DFT results

- orthorhombic KSrTaO4 [Cmcm]: r²SCAN net magnetic moment μ 0.00 μ_B/atom
- rhombohedral AlV(BO3)2 [R-3]: r2SCAN+U formation energy from the elements -2.84 eV atom⁻¹
- monoclinic Na10Hg2S7 [C2]: r²SCAN V/N 24.5 A^3/atom
- orthorhombic FeSbO4 [Cmmm]: r2SCAN+U density 6.01 g/cm^3, energy relative to competing phases -75 meV atom⁻¹; vs measured: FeSbO4 (rutile, P42/mnm): density = 6 g/cm³ (powder)
- CsAu2I3 [Cmcm]: r2SCAN+rVV10 density 6.60 g/cm^3, energy relative to competing phases 148 meV atom⁻¹, atomisation energy per atom 2.66 eV atom⁻¹
- tetragonal V3Fe2SiC3 [P4/mmm]: r²SCAN V/N 9.8 A^3/atom
- tetragonal GdAlO3 [I4/mcm]: r²SCAN density 7.53 g/cm^3, energy relative to competing phases 20 meV atom⁻¹, atomisation energy per atom 6.79 eV atom⁻¹; vs measured: GdAlO3 (perovskite, Pnma): density = 7.44 g/cm³ (from unit-cell volume)
- cubic CrSbSe [P213]: GGA-PBE V/N 21.8 A^3/atom
- monoclinic Sr2Ni3O8 [C2/m]: r2SCAN+rVV10 V/N 11.9 A^3/atom
- orthorhombic LiCrTcO4 [C2221]: r2SCAN+U density 5.02 g/cm^3, energy relative to competing phases 1 meV atom⁻¹
- trigonal CdSnTeO6 [P312]: HSE06 calculated band gap Eg 3.24 eV
- tetragonal RaPb4WO8 [I-4]: r²SCAN net magnetic moment μ 0.00 μ_B/atom